DFT results

A neutral Te vacancy in Mg3Cu2As2Te (P4/mmm) (32-atom cell) was studied in DFT-PBEsol, where its density of states within about 0.4 eV of the Fermi level equals 0.316 states/eV per atom.
AuCoTh (P6₃/mmc, No. 194) was studied in DFT (LDA), where its density of states within about 0.4 eV of the Fermi level equals 1.220 states/eV per atom, its spin polarisation near the Fermi level equals -23.40 % and its largest spin moment on one atom equals 0.781 μB.
L12 yttrium trialuminide was studied in DFT-PBEsol, where its density of states within about 0.4 eV of the Fermi level equals 0.330 states/eV per atom.
Ta substituting for W in WMo3N4 (P-3m1) (1 in 4) was studied in DFT (LDA), where its density of states within about 0.4 eV of the Fermi level equals 0.374 states/eV per atom.
Within DFT-PBE, NiRu₅ (Pmn2₁, No. 31) is found to have a density of states within about 0.4 eV of the Fermi level of 1.064 states/eV per atom, a shear modulus (Hill average) of 149.9 GPa, a Young's modulus (Hill average) of 383.7 GPa, a Poisson's ratio (Hill average) of 0.280, a longitudinal speed of sound in a polycrystal of 6.480 km/s and a transverse speed of sound in a polycrystal of 3.585 km/s.
N on the C site in Si₇C (P1̄, No. 2) (1 of 4 replaced) was studied in DFT-PBEsol (remark: doubtful: it relaxed to a cell whose proportions differ from the given one's by over 8%), where its density of states within about 0.4 eV of the Fermi level equals 0.141 states/eV per atom.
A neutral vacancy on the N sublattice in Ti₃CN₂ (P3̄m1, No. 164) (supercell of 24 atoms) was studied in DFT (r2SCAN), where its density of states within about 0.4 eV of the Fermi level equals 0.358 states/eV per atom.
Within DFT (r2SCAN), Hf on the Sc site in Ga₂ZrScGe₂ (C2, No. 5) (1 of 6 replaced) is found to have a density of states within about 0.4 eV of the Fermi level of 0.397 states/eV per atom.
Mo₂VHf (P2/m, No. 10) was studied in revTPSS, where its density of states within about 0.4 eV of the Fermi level equals 1.013 states/eV per atom.
Re₃VHf₂ (P6₃/mmc, No. 194) was studied in DFT (LDA), where its density of states within about 0.4 eV of the Fermi level equals 0.778 states/eV per atom.
Within BLYP, Ba3Sr3GaBiO2 (P-4m2) is found to have a density of states within about 0.4 eV of the Fermi level of 0.305 states/eV per atom.
A neutral vacancy on the Mn sublattice in L12 Ni₃Mn (supercell of 32 atoms) was studied in DFT-PBE, where its density of states within about 0.4 eV of the Fermi level equals 1.144 states/eV per atom, its spin polarisation near the Fermi level equals -13.03 %, its net spin moment of the cell equals 36.7 μB and its largest spin moment on one atom equals 3.257 μB.
Bi on the Mo site in a sheet of MoNbS₄ (in-plane strain εxx = εyy = -1%, 16.7% Bi) was studied in DFT-PBE, where its density of states within about 0.4 eV of the Fermi level equals 0.371 states/eV per atom.
A neutral Te-on-Ge antisite in GeSb2Te4 (R-3m) (28-atom cell) was studied in DFT (r2SCAN) (remark: doubtful: the average over energy may be far from the value at the Fermi level itself, and can even change the other way), where its density of states within about 0.4 eV of the Fermi level equals 0.453 states/eV per atom.
Fe₇Zn (P4/mmm, No. 123) (pair arrangement: intermediate) was studied in AM05, where its density of states within about 0.4 eV of the Fermi level equals 0.954 states/eV per atom, its spin polarisation near the Fermi level equals -14.37 %, its net spin moment of the cell equals 33.2 μB and its largest spin moment on one atom equals 2.394 μB.
Within DFT (r2SCAN), Ti₂CN (R3̄m, No. 166) is found to have a density of states within about 0.4 eV of the Fermi level of 0.306 states/eV per atom.